First-principles data

Compound	Symmetry	System	Theory	Result
SnBiSbS4	I-4m2, no. 119	-	PBE	volume per atom 25.9 Å³ per atom
HfTiO4 (hafnium titanate)	I-4m2, no. 119	+2% strain applied along the [001] axis	GW (G0W0@PBE)	calculated smallest direct gap 4.320 eV